1. WMo2Ni2 [I4mm]: PET-OMat-S (machine-learned potential) bulk modulus K 236 GPa
2. C2Cl4N3As [Cmcm, No. 63], at the lattice parameters of C2Cl4N3P: DFT (r2SCAN) direction-averaged hole mass mh (harmonic mean) 1.748 mₑ